Relaxed structures from a DFT study of interstitial O at the coincidence interface of Al3Sc(111) with N-terminated wurtzite AlN(000-1)

They can include metastable forms and reference structures, such as a clean host or a free molecule. Learned potentials proposed many of the starting structures, and made any amorphous part.

A periodic cell (Al133N52OSc27), relaxed in r2SCAN with the first 42 atoms held:
213
Lattice="11.5584 0 0 -5.7792 10.0099 0 0.4357 -1.8215 26.6868" pbc="T T T"
Al 9.463 2.091 21.524
N 1.896 -0.734 21.646
N 5.02 0.044 21.645
N 8.093 0.797 21.587
N -0.288 1.554 21.588
N 5.932 3.157 21.632
N -2.54 3.924 21.591
N 0.586 4.606 21.641
N 3.678 5.422 21.628
N -1.651 6.96 21.646
N 4.521 8.515 21.634
N 2.839 2.342 21.706
N 6.767 6.238 21.708
N 1.432 7.695 21.701
Al 0.093 -0.245 22.242
Al 3.24 0.523 22.241
Al 6.345 1.363 22.238
Al 4.173 3.673 22.249
Al -1.172 5.153 22.244
Al 1.919 5.875 22.246
Al 4.947 6.727 22.242
Al -3.413 7.491 22.241
Al -0.34 8.261 22.237
Al 8.54 -0.987 22.253
Al 1.031 2.829 22.266
Al 7.252 4.425 22.26
Al 2.216 -0.417 24.783
Al 5.123 -0.433 24.786
Al 5.075 4.538 24.823
Al 2.209 4.629 24.821
Al -2.12 7.066 24.789
Al 3.72 7.064 24.816
Al 8.05 -0.421 24.884
Al 10.939 -0.405 24.853
Al 6.552 2.018 24.858
Al 0.74 2.106 24.886
Sc 3.612 2.074 24.883
Al 7.989 4.525 24.888
Al -0.712 4.599 24.859
Sc 6.587 7.032 24.88
Sc 0.801 7.121 24.885
Sc 9.444 2.069 24.973
Al 3.225 2.212 0.533
Al 1.763 4.746 0.536
Al 4.664 4.709 0.519
Al 0.318 7.234 0.52
Al 6.096 7.205 0.534
Al -3.999 9.737 0.533
Al -1.126 9.728 0.533
Al 1.801 9.726 0.536
Al 4.68 9.734 0.517
Sc 0.356 2.245 0.575
Sc 6.118 2.187 0.572
Al 9.02 2.211 0.571
Al -1.118 4.746 0.574
Al 7.536 4.709 0.571
Sc -2.593 7.236 0.578
Sc 3.22 7.227 0.573
Sc 3.209 0.549 2.91
Al 6.104 0.541 2.913
Sc 8.999 0.54 2.91
Al 0.326 0.554 2.914
Al 4.658 3.044 2.913
Al 7.548 3.046 2.933
Al -1.118 3.056 2.937
Al 1.768 3.058 2.91
Al -2.575 5.557 2.939
Sc 0.323 5.565 2.911
Al 3.208 5.56 2.916
Sc 6.091 5.552 2.908
Al -4.019 8.055 2.914
Al -1.13 8.059 2.92
Al 1.77 8.057 2.919
Al 4.655 8.051 2.915
Al 1.745 1.384 5.273
Al 4.651 1.379 5.272
Al 7.546 1.365 5.279
Al 10.424 1.372 5.29
Al 0.316 3.897 5.285
Sc 3.193 3.884 5.259
Al 6.088 3.886 5.28
Sc 8.985 3.881 5.321
Al -1.128 6.386 5.299
Al 1.755 6.387 5.292
Al 4.641 6.385 5.284
Al 7.522 6.381 5.294
Al -2.58 8.878 5.286
Sc 0.316 8.886 5.275
Al 3.204 8.881 5.287
Sc 6.089 8.883 5.264
Al 1.775 -0.254 7.644
Al 10.432 -0.267 7.649
Al 3.205 2.167 7.633
Sc 6.13 2.173 7.617
Sc 0.298 2.27 7.638
Al 4.651 4.692 7.611
Al 4.583 -0.294 7.654
Al 7.5 -0.319 7.68
Al 8.979 2.207 7.692
Al -1.145 4.722 7.703
Al 1.778 4.703 7.668
Al 7.522 4.696 7.676
Sc -2.635 7.181 7.675
Al 0.273 7.207 7.66
Sc 3.194 7.222 7.671
Al 6.075 7.259 7.668
Al 4.634 2.822 9.827
Al 0.439 0.651 9.863
Al -1.297 8.115 9.925
Al 5.92 0.378 10.032
Al 3.213 5.503 9.992
Sc 6.072 5.564 10.026
Al 1.693 7.996 10.036
Al -4.117 8.268 10.04
Sc 8.895 0.536 10.084
Al 1.985 2.982 10.067
Al 7.52 3.015 10.099
Al -1.16 3.052 10.095
Sc 0.322 5.484 10.08
Al 4.647 8.129 10.056
Al -2.63 5.534 10.196
Sc 3.255 0.538 11.964
O 5.788 5.259 12.142
Sc 0.06 -0.456 12.313
Sc 4.156 3.919 12.258
Al -3.03 7.505 12.328
Sc 0.019 8.399 12.301
Al 6.401 1.59 12.355
Al 0.722 2.706 12.364
Al -1.28 4.944 12.438
Al 1.995 6.165 12.422
Al 2.977 8.91 12.448
Al 9.442 2.146 12.46
Al 7.367 4.326 12.454
Al 4.739 6.734 12.481
N 3.253 0.564 14.152
N -3.399 7.461 14.247
N 6.39 1.332 14.311
N 1.005 2.867 14.293
N 4.123 3.65 14.347
N 8.581 -0.977 14.404
N 0.145 -0.232 14.397
N 9.462 2.07 14.398
N 7.269 4.414 14.372
N -1.191 5.158 14.358
N 1.903 5.945 14.373
N 5.026 6.727 14.393
N -0.291 8.266 14.363
Al 1.952 -0.729 14.802
Al 5.015 0.066 14.808
Al 2.798 2.342 14.791
Al 5.91 3.134 14.847
Al -1.617 6.967 14.844
Al 8.136 0.804 14.902
Al -0.312 1.564 14.875
Al -2.527 3.876 14.889
Al 0.59 4.659 14.855
Al 3.677 5.439 14.894
Al 6.809 6.212 14.851
Al 1.476 7.737 14.895
Al 4.578 8.509 14.908
N 1.944 -0.738 16.722
N 5.011 0.057 16.726
N 2.799 2.33 16.713
N 8.132 0.815 16.825
N -0.313 1.582 16.803
N 5.911 3.127 16.754
N -2.529 3.88 16.815
N 0.586 4.648 16.762
N 3.686 5.429 16.791
N 6.811 6.218 16.754
N -1.645 6.969 16.75
N 1.46 7.733 16.786
N 4.573 8.505 16.8
Al 8.571 -1.007 17.309
Al 0.154 -0.238 17.266
Al 3.244 0.555 17.29
Al 6.332 1.335 17.287
Al 9.472 2.091 17.345
Al 1.046 2.861 17.287
Al 4.125 3.622 17.278
Al 7.233 4.422 17.285
Al -1.183 5.181 17.288
Al 1.906 5.939 17.311
Al 5.029 6.709 17.307
Al -3.414 7.483 17.299
Al -0.318 8.264 17.28
N 8.551 -1.022 19.205
N 0.147 -0.25 19.174
N 3.237 0.553 19.198
N 6.318 1.332 19.184
N 1.065 2.856 19.189
N 4.132 3.625 19.19
N 7.223 4.44 19.189
N -1.179 5.194 19.186
N 1.901 5.932 19.211
N 5.017 6.712 19.209
N -3.424 7.479 19.206
N -0.319 8.262 19.196
N 9.468 2.091 19.339
Al 1.915 -0.741 19.745
Al 5.006 0.039 19.744
Al 8.047 0.739 19.682
Al -0.208 1.54 19.682
Al 5.908 3.14 19.739
Al -2.56 3.995 19.683
Al 0.588 4.64 19.748
Al 3.684 5.422 19.733
Al -1.642 6.98 19.743
Al 4.56 8.502 19.738
Al 2.831 2.347 19.774
Al 6.78 6.227 19.774
Al 1.441 7.708 19.768

A periodic cell (Al133N52OSc27), relaxed in r2SCAN with the first 42 atoms held:
213
Lattice="11.5584 0 0 -5.7792 10.0099 0 0.4357 -1.8215 26.6868" pbc="T T T"
Al 9.463 2.091 21.524
N 1.896 -0.734 21.646
N 5.02 0.044 21.645
N 8.093 0.797 21.587
N -0.288 1.554 21.588
N 5.932 3.157 21.632
N -2.54 3.924 21.591
N 0.586 4.606 21.641
N 3.678 5.422 21.628
N -1.651 6.96 21.646
N 4.521 8.515 21.634
N 2.839 2.342 21.706
N 6.767 6.238 21.708
N 1.432 7.695 21.701
Al 0.093 -0.245 22.242
Al 3.24 0.523 22.241
Al 6.345 1.363 22.238
Al 4.173 3.673 22.249
Al -1.172 5.153 22.244
Al 1.919 5.875 22.246
Al 4.947 6.727 22.242
Al -3.413 7.491 22.241
Al -0.34 8.261 22.237
Al 8.54 -0.987 22.253
Al 1.031 2.829 22.266
Al 7.252 4.425 22.26
Al 2.216 -0.417 24.783
Al 5.123 -0.433 24.786
Al 5.075 4.538 24.823
Al 2.209 4.629 24.821
Al -2.12 7.066 24.789
Al 3.72 7.064 24.816
Al 8.05 -0.421 24.884
Al 10.939 -0.405 24.853
Al 6.552 2.018 24.858
Al 0.74 2.106 24.886
Sc 3.612 2.074 24.883
Al 7.989 4.525 24.888
Al -0.712 4.599 24.859
Sc 6.587 7.032 24.88
Sc 0.801 7.121 24.885
Sc 9.444 2.069 24.973
Al 3.237 2.227 0.534
Al 4.676 4.723 0.518
Al 1.775 4.76 0.535
Al 0.33 7.247 0.519
Al 6.109 7.22 0.538
Al -1.114 9.743 0.532
Al 1.815 9.74 0.534
Al 4.693 9.748 0.518
Al -3.986 9.751 0.533
Sc 6.132 2.201 0.572
Al 9.034 2.224 0.572
Sc 0.368 2.259 0.577
Al 7.549 4.723 0.572
Al -1.106 4.759 0.572
Sc -2.58 7.25 0.576
Sc 3.234 7.241 0.573
Al 0.351 0.579 2.92
Sc 3.235 0.577 2.91
Al 6.129 0.571 2.91
Sc 9.023 0.567 2.91
Al -1.094 3.081 2.939
Al 1.792 3.084 2.912
Al 4.682 3.07 2.913
Al 7.571 3.07 2.935
Al -2.551 5.58 2.935
Sc 0.348 5.589 2.908
Al 3.231 5.583 2.915
Sc 6.112 5.577 2.91
Al -3.997 8.083 2.913
Al -1.107 8.085 2.914
Al 1.797 8.082 2.916
Al 4.679 8.079 2.917
Al 1.784 1.425 5.284
Al 4.691 1.424 5.272
Al 7.582 1.406 5.283
Al 10.46 1.412 5.3
Al 0.35 3.935 5.292
Sc 3.235 3.923 5.261
Al 6.122 3.925 5.288
Sc 9.013 3.918 5.32
Al -1.093 6.424 5.281
Al 1.794 6.427 5.285
Al 4.674 6.425 5.287
Al 7.554 6.421 5.282
Al -2.545 8.922 5.273
Sc 0.354 8.931 5.26
Al 3.239 8.924 5.289
Sc 6.124 8.921 5.275
Al 4.638 -0.234 7.634
Al 3.257 2.218 7.637
Sc 6.183 2.233 7.633
Al 4.699 4.738 7.644
Sc -2.596 7.239 7.622
Al 0.325 7.264 7.612
Al 7.55 -0.265 7.668
Al 1.82 -0.195 7.656
Al 10.472 -0.213 7.661
Sc 0.344 2.318 7.672
Al 9.029 2.256 7.701
Al 1.837 4.744 7.666
Al -1.106 4.773 7.674
Al 7.567 4.756 7.691
Sc 3.245 7.257 7.671
Al 6.119 7.299 7.68
Al -1.289 8.209 9.833
Al 0.478 0.689 9.924
Al 4.708 2.917 9.852
Al 2.024 3.052 10.043
Sc 0.373 5.596 10.025
Al 1.748 8.1 9.988
Al 4.666 8.171 10.041
Al -4.052 8.322 10.031
Al 5.955 0.416 10.062
Sc 8.951 0.602 10.081
Al 7.588 3.098 10.088
Al 3.304 5.546 10.052
Al -2.559 5.607 10.103
Sc 6.165 5.66 10.081
Al -1.082 3.134 10.195
Sc 3.211 0.539 11.963
O 0.253 5.995 12.14
Sc 0.071 -0.579 12.314
Al 0.829 2.49 12.345
Sc 3.949 3.799 12.3
Al -3.216 7.303 12.336
Sc -0.082 8.083 12.256
Al 6.379 1.627 12.364
Al 9.316 2.243 12.444
Al 4.811 6.604 12.434
Al 2.926 8.832 12.432
Al 7.302 4.374 12.45
Al -1.334 5.081 12.453
Al 2.054 6.165 12.481
N 3.242 0.525 14.152
N 6.367 1.313 14.297
N 0.974 2.832 14.27
N -3.441 7.442 14.281
N -0.308 8.239 14.344
N 0.119 -0.255 14.387
N 9.442 2.072 14.367
N 4.099 3.618 14.374
N 7.225 4.405 14.385
N -1.215 5.134 14.373
N 1.909 5.913 14.392
N 5.011 6.692 14.381
N 2.794 9.018 14.393
Al 1.932 -0.753 14.808
Al 5.009 0.03 14.794
Al 2.775 2.3 14.796
Al 5.884 3.113 14.848
Al -1.649 6.953 14.845
Al 8.123 0.789 14.879
Al -0.346 1.542 14.87
Al -2.555 3.869 14.889
Al 0.57 4.632 14.856
Al 3.677 5.41 14.905
Al 6.782 6.196 14.868
Al 1.464 7.726 14.887
Al 4.557 8.479 14.901
N 1.927 -0.75 16.726
N 5.001 0.038 16.719
N 2.78 2.31 16.714
N 8.122 0.803 16.808
N -0.333 1.567 16.796
N 5.898 3.108 16.757
N -2.548 3.867 16.814
N 0.575 4.628 16.761
N 3.68 5.414 16.8
N 6.792 6.203 16.769
N -1.659 6.958 16.752
N 1.448 7.72 16.78
N 4.561 8.486 16.794
Al 8.559 -1.018 17.302
Al 0.138 -0.252 17.265
Al 3.235 0.537 17.29
Al 6.321 1.318 17.282
Al 9.454 2.08 17.344
Al 1.031 2.843 17.289
Al 4.112 3.603 17.278
Al 7.216 4.406 17.289
Al -1.196 5.168 17.282
Al 1.896 5.924 17.305
Al 5.015 6.695 17.318
Al -3.429 7.47 17.301
Al -0.329 8.25 17.279
N 8.544 -1.028 19.2
N 0.138 -0.257 19.173
N 3.232 0.543 19.198
N 6.313 1.322 19.181
N 1.057 2.846 19.189
N 4.124 3.615 19.19
N 7.214 4.432 19.192
N -1.186 5.186 19.183
N 1.893 5.924 19.207
N 5.009 6.705 19.216
N -3.431 7.472 19.207
N -0.324 8.253 19.195
N 9.461 2.084 19.336
Al 1.909 -0.748 19.745
Al 5.001 0.031 19.744
Al 8.041 0.733 19.684
Al -0.215 1.532 19.683
Al 5.901 3.13 19.738
Al -2.567 3.99 19.682
Al 0.581 4.633 19.747
Al 3.676 5.414 19.733
Al -1.648 6.973 19.742
Al 4.552 8.497 19.739
Al 2.825 2.338 19.774
Al 6.773 6.22 19.775
Al 1.436 7.701 19.766

A periodic cell (Al133N52OSc27), relaxed in r2SCAN with the first 42 atoms held:
213
Lattice="11.5584 0 0 -5.7792 10.0099 0 0.4357 -1.8215 26.6868" pbc="T T T"
Al 9.463 2.091 21.524
N 1.896 -0.734 21.646
N 5.02 0.044 21.645
N 8.093 0.797 21.587
N -0.288 1.554 21.588
N 5.932 3.157 21.632
N -2.54 3.924 21.591
N 0.586 4.606 21.641
N 3.678 5.422 21.628
N -1.651 6.96 21.646
N 4.521 8.515 21.634
N 2.839 2.342 21.706
N 6.767 6.238 21.708
N 1.432 7.695 21.701
Al 0.093 -0.245 22.242
Al 3.24 0.523 22.241
Al 6.345 1.363 22.238
Al 4.173 3.673 22.249
Al -1.172 5.153 22.244
Al 1.919 5.875 22.246
Al 4.947 6.727 22.242
Al -3.413 7.491 22.241
Al -0.34 8.261 22.237
Al 8.54 -0.987 22.253
Al 1.031 2.829 22.266
Al 7.252 4.425 22.26
Al 2.216 -0.417 24.783
Al 5.123 -0.433 24.786
Al 5.075 4.538 24.823
Al 2.209 4.629 24.821
Al -2.12 7.066 24.789
Al 3.72 7.064 24.816
Al 8.05 -0.421 24.884
Al 10.939 -0.405 24.853
Al 6.552 2.018 24.858
Al 0.74 2.106 24.886
Sc 3.612 2.074 24.883
Al 7.989 4.525 24.888
Al -0.712 4.599 24.859
Sc 6.587 7.032 24.88
Sc 0.801 7.121 24.885
Sc 9.444 2.069 24.973
Al 3.245 2.208 0.534
Al 1.782 4.741 0.538
Al 4.682 4.704 0.519
Al 0.337 7.23 0.519
Al 6.115 7.2 0.535
Al -3.979 9.732 0.532
Al -1.106 9.723 0.534
Al 1.821 9.722 0.533
Al 4.698 9.73 0.517
Sc 0.376 2.24 0.574
Sc 6.138 2.183 0.575
Al 9.04 2.207 0.57
Al -1.099 4.74 0.573
Al 7.554 4.704 0.572
Sc -2.573 7.23 0.576
Sc 3.24 7.221 0.574
Al 0.362 0.545 2.914
Sc 3.247 0.54 2.91
Al 6.14 0.536 2.913
Sc 9.032 0.533 2.907
Al -1.084 3.047 2.934
Al 1.806 3.05 2.912
Al 4.693 3.035 2.919
Al 7.582 3.036 2.937
Al -2.539 5.547 2.937
Al 3.244 5.548 2.919
Sc 6.125 5.541 2.91
Sc 0.36 5.557 2.91
Al -3.984 8.046 2.91
Al -1.094 8.05 2.915
Al 1.806 8.05 2.915
Al 4.688 8.042 2.915
Al 1.806 1.371 5.272
Al 4.709 1.369 5.285
Al 7.599 1.356 5.292
Al 10.476 1.361 5.282
Al 0.371 3.885 5.28
Sc 3.252 3.873 5.273
Al 6.139 3.872 5.298
Sc 9.032 3.873 5.32
Al -1.074 6.373 5.288
Al 1.812 6.377 5.288
Al 4.696 6.37 5.289
Al 7.572 6.368 5.285
Al -2.525 8.864 5.273
Sc 0.368 8.874 5.262
Al 3.256 8.87 5.284
Sc 6.145 8.865 5.261
Al 1.847 -0.275 7.637
Al 4.659 -0.306 7.639
Al 10.495 -0.288 7.614
Sc 0.377 2.253 7.621
Sc -2.569 7.163 7.636
Al 0.342 7.198 7.645
Al 7.56 -0.339 7.666
Al 3.288 2.147 7.652
Sc 6.203 2.167 7.67
Al 9.055 2.196 7.675
Al -1.074 4.703 7.691
Al 1.851 4.685 7.678
Al 4.726 4.673 7.659
Al 7.587 4.686 7.702
Sc 3.252 7.194 7.67
Al 6.143 7.228 7.668
Al 0.559 0.633 9.835
Al 4.724 2.858 9.918
Al -1.243 8.097 9.86
Al 6 0.343 10.039
Sc 9.027 0.502 10.027
Al 2.04 2.968 10.033
Al 3.332 5.509 10.038
Al 4.732 8.072 9.992
Al -1.05 3.034 10.106
Al -2.52 5.507 10.093
Sc 0.41 5.466 10.081
Sc 6.193 5.575 10.079
Al 1.743 7.998 10.051
Al -4.034 8.268 10.06
Al 7.624 2.99 10.19
Sc 3.239 0.576 11.963
O 9.434 0.408 12.148
Sc 11.41 -0.339 12.268
Al 6.122 1.652 12.344
Sc 3.834 3.853 12.302
Al -3.171 7.302 12.347
Sc -0.084 8.326 12.299
Al 0.749 2.754 12.351
Al 7.452 4.439 12.436
Al 1.901 6.17 12.435
Al 4.766 6.689 12.421
Al 9.448 2.237 12.459
Al -1.258 5.115 12.451
Al 2.899 8.778 12.493
N 3.212 0.555 14.151
N 6.35 1.359 14.273
N 0.976 2.878 14.304
N -3.447 7.472 14.27
N 8.542 -0.98 14.412
N 0.102 -0.225 14.366
N 9.431 2.106 14.38
N 4.09 3.652 14.366
N 7.235 4.424 14.356
N -1.202 5.179 14.387
N 1.886 5.945 14.381
N 5.001 6.706 14.373
N -0.324 8.277 14.373
Al 1.902 -0.729 14.794
Al 4.983 0.072 14.8
Al 2.763 2.33 14.803
Al 5.88 3.155 14.846
Al 6.775 6.216 14.849
Al -1.655 6.988 14.848
Al 8.108 0.822 14.88
Al -0.345 1.578 14.87
Al -2.549 3.899 14.889
Al 0.569 4.664 14.874
Al 3.661 5.445 14.901
Al 1.438 7.742 14.899
Al 4.553 8.495 14.893
N 1.915 -0.73 16.718
N 4.992 0.067 16.72
N 2.777 2.331 16.718
N 8.11 0.824 16.806
N -0.337 1.586 16.798
N 5.894 3.134 16.751
N -2.55 3.891 16.814
N 0.571 4.653 16.776
N 3.668 5.434 16.796
N 6.787 6.218 16.755
N -1.67 6.98 16.757
N 1.437 7.734 16.79
N 4.555 8.504 16.788
Al 8.552 -1.001 17.296
Al 0.131 -0.235 17.265
Al 3.224 0.555 17.289
Al 6.313 1.342 17.285
Al 9.449 2.098 17.339
Al 1.026 2.863 17.29
Al 4.107 3.625 17.278
Al 7.215 4.428 17.29
Al -1.201 5.192 17.287
Al 1.89 5.944 17.317
Al 5.011 6.712 17.311
Al -3.438 7.489 17.296
Al -0.339 8.272 17.279
N 8.541 -1.016 19.196
N 0.134 -0.248 19.172
N 3.226 0.553 19.198
N 6.309 1.335 19.182
N 1.054 2.856 19.19
N 4.122 3.626 19.19
N 7.212 4.443 19.192
N -1.19 5.197 19.187
N 1.892 5.935 19.215
N 5.006 6.715 19.211
N -3.437 7.482 19.204
N -0.33 8.266 19.196
N 9.457 2.094 19.334
Al 1.904 -0.739 19.745
Al 4.997 0.042 19.744
Al 8.038 0.742 19.682
Al -0.218 1.541 19.681
Al 5.898 3.141 19.739
Al -2.569 3.998 19.683
Al 0.578 4.643 19.747
Al 3.675 5.424 19.734
Al -1.653 6.983 19.742
Al 4.548 8.505 19.738
Al 2.822 2.348 19.774
Al 6.77 6.23 19.775
Al 1.432 7.712 19.766

A periodic cell (Al133N52OSc27), relaxed in r2SCAN with the first 42 atoms held:
213
Lattice="11.5584 0 0 -5.7792 10.0099 0 0.4357 -1.8215 26.6868" pbc="T T T"
Al 9.463 2.091 21.524
N 1.896 -0.734 21.646
N 5.02 0.044 21.645
N 8.093 0.797 21.587
N -0.288 1.554 21.588
N 5.932 3.157 21.632
N -2.54 3.924 21.591
N 0.586 4.606 21.641
N 3.678 5.422 21.628
N -1.651 6.96 21.646
N 4.521 8.515 21.634
N 2.839 2.342 21.706
N 6.767 6.238 21.708
N 1.432 7.695 21.701
Al 0.093 -0.245 22.242
Al 3.24 0.523 22.241
Al 6.345 1.363 22.238
Al 4.173 3.673 22.249
Al -1.172 5.153 22.244
Al 1.919 5.875 22.246
Al 4.947 6.727 22.242
Al -3.413 7.491 22.241
Al -0.34 8.261 22.237
Al 8.54 -0.987 22.253
Al 1.031 2.829 22.266
Al 7.252 4.425 22.26
Al 2.216 -0.417 24.783
Al 5.123 -0.433 24.786
Al 5.075 4.538 24.823
Al 2.209 4.629 24.821
Al -2.12 7.066 24.789
Al 3.72 7.064 24.816
Al 8.05 -0.421 24.884
Al 10.939 -0.405 24.853
Al 6.552 2.018 24.858
Al 0.74 2.106 24.886
Sc 3.612 2.074 24.883
Al 7.989 4.525 24.888
Al -0.712 4.599 24.859
Sc 6.587 7.032 24.88
Sc 0.801 7.121 24.885
Sc 9.444 2.069 24.973
Al 3.232 2.217 0.538
Al 1.769 4.75 0.54
Al 4.67 4.712 0.522
Al 0.324 7.238 0.524
Al 6.103 7.208 0.539
Al -3.992 9.74 0.537
Al -1.119 9.732 0.538
Al 1.808 9.73 0.541
Al 4.687 9.738 0.521
Sc 0.361 2.249 0.578
Sc 6.125 2.19 0.578
Al 9.026 2.215 0.577
Al -1.113 4.75 0.578
Al 7.543 4.712 0.576
Sc -2.585 7.239 0.584
Sc 3.227 7.231 0.579
Al 6.115 0.547 2.925
Sc 9.009 0.548 2.921
Al 0.339 0.559 2.92
Sc 3.223 0.556 2.918
Al 4.671 3.05 2.924
Al -1.108 3.065 2.943
Al 1.782 3.067 2.915
Al 7.56 3.054 2.942
Al -2.563 5.563 2.949
Sc 0.335 5.574 2.919
Al 3.219 5.564 2.923
Sc 6.101 5.556 2.92
Al -4.006 8.061 2.924
Al -1.116 8.067 2.933
Al 1.781 8.064 2.932
Al 4.667 8.059 2.924
Al 1.767 1.395 5.275
Al 4.67 1.392 5.29
Al 7.561 1.377 5.296
Al 10.441 1.381 5.295
Al 0.336 3.912 5.292
Sc 3.217 3.893 5.271
Al 6.106 3.901 5.302
Sc 9 3.892 5.336
Al -1.111 6.398 5.311
Al 1.772 6.397 5.307
Al 4.657 6.394 5.299
Al 7.544 6.395 5.308
Al -2.565 8.889 5.297
Sc 0.326 8.899 5.302
Al 3.219 8.889 5.3
Sc 6.105 8.892 5.271
Al 1.794 -0.223 7.629
Al 3.248 2.183 7.645
Sc 6.162 2.206 7.644
Sc 0.331 2.277 7.629
Al 4.591 -0.271 7.72
Al 7.53 -0.299 7.688
Al 10.45 -0.261 7.656
Al 9.012 2.215 7.699
Al -1.108 4.726 7.715
Al 1.818 4.702 7.684
Al 4.687 4.713 7.657
Al 7.554 4.729 7.713
Sc -2.595 7.205 7.698
Al 0.314 7.195 7.662
Sc 3.211 7.221 7.7
Al 6.096 7.251 7.668
Al 0.441 0.688 9.871
Al 4.704 2.896 9.888
Al -4.189 8.322 9.924
Al 5.983 0.414 9.978
Al 2.026 2.962 10.025
Al 3.306 5.51 10.043
Al -1.242 8.046 9.988
Al 4.634 8.145 10.045
Sc 8.906 0.545 10.083
Al -1.122 3.025 10.077
Al 7.571 3.05 10.113
Sc 0.391 5.455 10.107
Sc 6.169 5.658 10.106
Al 1.701 8.011 10.06
Al -2.532 5.513 10.169
O -1.864 8.4 11.793
Sc 3.228 0.484 11.956
Sc 0.072 -0.516 12.289
Al 6.324 1.634 12.321
Al 0.762 2.751 12.341
Sc 3.856 3.837 12.296
Al -3.393 7.437 12.292
Sc 0.099 8.573 12.328
Al 9.363 2.194 12.436
Al 7.431 4.424 12.426
Al -1.24 4.837 12.421
Al 1.952 6.197 12.428
Al 4.768 6.628 12.435
Al 3.043 8.856 12.419
N 3.243 0.547 14.161
N -3.395 7.449 14.225
N 6.367 1.337 14.277
N 0.988 2.854 14.29
N 7.245 4.414 14.347
N -1.194 5.163 14.331
N 0.125 -0.242 14.375
N 9.449 2.064 14.37
N 4.101 3.637 14.359
N 1.898 5.943 14.372
N 5.021 6.701 14.379
N -0.283 8.273 14.372
N 2.785 9.022 14.374
Al 1.937 -0.741 14.784
Al 5 0.068 14.824
Al 2.778 2.314 14.802
Al 5.89 3.138 14.834
Al 0.581 4.654 14.849
Al 6.803 6.207 14.839
Al -1.615 6.971 14.828
Al 8.122 0.798 14.872
Al -0.331 1.552 14.863
Al -2.538 3.876 14.863
Al 3.674 5.433 14.892
Al 1.47 7.731 14.905
Al 4.566 8.491 14.886
N 1.933 -0.747 16.71
N 5.005 0.057 16.732
N 2.787 2.322 16.717
N 5.906 3.124 16.743
N 6.806 6.214 16.743
N -1.651 6.967 16.738
N 8.122 0.81 16.802
N -0.325 1.576 16.792
N -2.537 3.878 16.794
N 0.579 4.645 16.756
N 3.68 5.424 16.789
N 1.458 7.729 16.791
N 4.564 8.497 16.782
Al 8.567 -1.008 17.304
Al 0.144 -0.245 17.257
Al 3.233 0.547 17.29
Al 6.328 1.335 17.285
Al 9.461 2.088 17.331
Al 1.034 2.856 17.284
Al 4.118 3.616 17.274
Al 7.228 4.419 17.278
Al -1.191 5.179 17.279
Al 1.901 5.933 17.311
Al 5.023 6.704 17.301
Al -3.419 7.478 17.294
Al -0.323 8.26 17.276
N 8.549 -1.021 19.2
N 0.142 -0.253 19.167
N 3.231 0.548 19.197
N 6.317 1.331 19.181
N 1.059 2.852 19.186
N 4.129 3.621 19.187
N 7.22 4.438 19.183
N -1.185 5.191 19.18
N 1.898 5.928 19.21
N 5.014 6.71 19.205
N -3.427 7.477 19.201
N -0.323 8.259 19.193
N 9.463 2.09 19.33
Al 1.91 -0.744 19.745
Al 5.003 0.037 19.743
Al 8.045 0.739 19.683
Al -0.213 1.536 19.679
Al 5.905 3.138 19.738
Al -2.563 3.993 19.682
Al 0.584 4.637 19.747
Al 3.681 5.419 19.732
Al -1.646 6.977 19.742
Al 4.557 8.501 19.737
Al 2.827 2.345 19.772
Al 6.777 6.225 19.773
Al 1.439 7.706 19.766
